Simulation summary

Crystal & Symmetry & Case & Functional & Binding energy for single-H insertion [eV] & Excess volume of the cell with one added H atom over the pristine cell [Å^3] & net spin moment change of the simulation cell after inserting one hydrogen atom [μ_B] \\
\hline
Sc6Zr21C26 & Fm-3m & interstitial H & r²SCAN & 1.46 & -1.4 & -0.95 \\
cubic Pt$_3$In$_3$Ge$_4$ & Im$\bar{3}$m & H interstitial defect (H$_\text{i}$) & r²SCAN & -0.74 & 7.4 & 0.00 \\